First-principles data

When the aqueous SiH3-Br + H2O reaction (Si-Br cleavage) (3 further explicit waters, in pure water, associative path) is calculated with ωB97M-V/SMD//B3LYP-D4 (remark: this method missed its lab check), the Gibbs free energy of the reactant complex relative to the separated reactants at 25 °C is 21.3 kJ/mol, the Gibbs free energy change for forming the intermediate adduct from the separated reactants at 25 °C is 4.9 kJ/mol, the ΔG_TS2 (Si-Br breaking + H transfer, T = 25 °C, relative to the free reactants) is 10.5 kJ/mol and the ΔG(separated reactants → product complex) at 25 °C is -22.1 kJ/mol. We ran r2SCAN on the asymmetric 27.8° grain boundary (2 -8 7)/(-10 4 1) (Σ13) in CsCl-type RhAl (remark: a lower structure may exist) and found that its interfacial excess volume per unit area is 0.44 Å, its d_min(Al-Al) is 2.58 Å, its minimum Al-Rh distance is 2.38 Å and its d_min(Rh-Rh) is 2.55 Å. We ran r²SCAN + T-matrix and Boltzmann transport on W on Ge's site in diamond-cubic Ge in Fd-3m (neutral, 2 unpaired electrons, 1e20 defects/cm³) (remark: this method missed its lab check; leaves out scattering by the defect's spin or reorientation) and found that its phonon thermal conductivity degradation (T = 300 K) is 40 % and its increase in thermal resistivity at 300 K is 11 m K/kW. When the reaction Rh(MeCp)(chd)* → Rh(cyclo[C(CH2)CHCHCHCH])(chd)* + H* on Rh(211) (chd: 1,3-cyclohexadiene) is calculated with harmonic transition-state theory on optB88-vdW//rev-vdW-DF2 (remark: the same calculation in rev-vdW-DF2 missed its lab check on barriers), the log10 k_fwd (s⁻¹) at 200 °C is 8.1, the log10 k_fwd (s⁻¹) at 300 °C is 8.9, the log10 k_fwd (s⁻¹) at 400 °C is 9.5 and the log₁₀ of the surface reaction probability per collision from the gas phase at 300 °C is 0.0. When the gas-phase reaction TaBr4 → TaBr3 + Br is calculated with a collision-limit estimate on ωB97M(2)//PBE0-D3(BJ) with Lindemann falloff (remark: not checked against measurements; a ground state's spin is unsure), the common logarithm of an upper bound to k in s⁻¹ at 300 °C, N2 bath gas at 100 Pa is -17.2. We ran r²SCAN + a Boltzmann size-effect model on ReAl6 in Cmcm (averaged over orientations, single crystal with fully diffuse surfaces) (remark: not checked against measurements; its bulk resistivity comes from a calculation that missed its lab check) and found that its thin-film resistivity at 295 K and 5 nm thickness is 89.8 μΩ·cm, its thin-film resistivity at 295 K and 10 nm thickness is 72.5 μΩ·cm, its thin-film resistivity at 295 K and 20 nm thickness is 63.6 μΩ·cm and its thin-film resistivity at 295 K and 50 nm thickness is 58.5 μΩ·cm. When the V_O–V_O pair in sinoite (Si2N2O) (in its lowest form at each charge) is calculated with r2SCAN (remark: not checked against measurements), the lowest eigenvalue of the elastic dipole tensor in charge state 0 (positive for lattice expansion) is -35.2 eV, the intermediate eigenvalue of the elastic dipole tensor in charge state 0 (positive for lattice expansion) is -9.1 eV and the elastic dipole tensor, max. principal value (q = 0, > 0 for expansion) is -6.1 eV. When the point defect C_i in zinc-blende Si0.5Ge0.5 in F-43m (an ordered alloy, charge -1, spin 1/2, about Cs symmetry, nucleus: Si with 1 C at 1.78 Å and 3 Ge at 2.37 to 2.49 Å, 3.07 Å from the atom with the most spin) is calculated with HSE06 (remark: the isotropic part lacks core polarization), the ²⁹Si a_iso is -70.7 MHz and the anisotropic part b of the silicon-29 hyperfine interaction (where A∥ = a + 2b) is -1.28 MHz.